{"formula": "AuMg5Ga4", "sg": "R-3m", "xc": "PET-MAD-S 1.6 (machine-learned potential)", "formation energy from the elements [eV per atom]": -0.1}
{"formula": "AgLi2PSe4", "sg": "I-42m", "xc": "DFT (LDA)", "formation energy from the elements [eV per atom]": -0.5}
{"formula": "TaMo2BC", "sg": "Pmc21", "xc": "DFT-PBEsol", "formation energy from the elements [eV per atom]": -0.1}
{"formula": "TiTaNiGe5", "sg": "P4/mmm", "xc": "DFT-PBEsol", "formation energy from the elements [eV per atom]": -0.1}
{"formula": "Ge3STe2", "sg": "Cm", "xc": "r2SCAN+rVV10", "formation energy from the elements [eV per atom]": -0.1}
{"formula": "In5SnSb2AsTe", "sg": "P1", "xc": "TM", "remark": "doubtful: it includes the strain energy of another functional's geometry", "formation energy from the elements [eV per atom]": -0.1}
{"formula": "Au4In3Sb3", "sg": "P3m1", "xc": "DFT-r2SCAN", "formation energy from the elements [eV per atom]": -0.1}
{"formula": "Hg7Cu", "sg": "Cmmm", "xc": "DFT-HSE06", "formation energy from the elements [eV per atom]": 0.0}
{"formula": "Zr6CuSn", "sg": "Pm-3", "xc": "PET-OMAD-S (machine-learned potential)", "formation energy from the elements [eV per atom]": -0.2}
{"formula": "ZnGeSe", "sg": "P3m1", "xc": "OFR2", "formation energy from the elements [eV per atom]": 0.0}
{"formula": "Sc4In3Se", "sg": "Cmmm", "xc": "DFT-HSE06", "remark": "doubtful: it includes the strain energy of another functional's geometry", "formation energy from the elements [eV per atom]": -0.6}
{"formula": "RuCo2NiAl4", "sg": "P4/mmm", "xc": "DFT-PBEsol", "formation energy from the elements [eV per atom]": -0.6}
{"formula": "Na2I3BrF2", "sg": "I4mm", "xc": "DFT-PBEsol", "formation energy from the elements [eV per atom]": -1.3}
{"formula": "ZrTi5AlSb2", "sg": "Amm2", "xc": "r2SCAN-L", "remark": "doubtful: it includes the strain energy of another functional's geometry", "formation energy from the elements [eV per atom]": -0.4}
{"formula": "Ge4Sb2S7", "sg": "R-3m", "xc": "r2SCAN+rVV10", "formation energy from the elements [eV per atom]": -0.3}
{"formula": "LaPd2", "sg": "Fd-3m", "xc": "PET-OMat-S (machine-learned potential)", "formation energy from the elements [eV per atom]": -0.8}
{"formula": "Hf2GeSiO8", "sg": "I-4", "xc": "WC", "remark": "doubtful: it includes the strain energy of another functional's geometry", "formation energy from the elements [eV per atom]": -2.9}
{"formula": "Rb2SrCdAs2", "sg": "P-4m2", "xc": "DFT-r2SCAN", "formation energy from the elements [eV per atom]": -0.8}
{"formula": "InAl2P2As", "sg": "P3m1", "xc": "TPSS", "remark": "doubtful: it includes the strain energy of another functional's geometry", "formation energy from the elements [eV per atom]": -0.4}
{"formula": "rhombohedral BaBiO3", "xc": "DFT-PBEsol", "formation energy from the elements [eV per atom]": -1.9}
{"formula": "RbMnS2", "sg": "I-4m2", "xc": "DFT-PBEsol", "remark": "not the ground state", "formation energy from the elements [eV per atom]": -0.7}
{"formula": "Mn2CrSnS6", "sg": "R3", "xc": "SevenNet-0 (machine-learned potential)", "formation energy from the elements [eV per atom]": -0.5}
{"formula": "ZrScNi7", "sg": "Cm", "xc": "SevenNet-l3i5 (machine-learned potential)", "formation energy from the elements [eV per atom]": -0.4}
{"formula": "LiLaRu2O6", "sg": "P4/mmm", "xc": "DFT-PBEsol", "formation energy from the elements [eV per atom]": -1.7}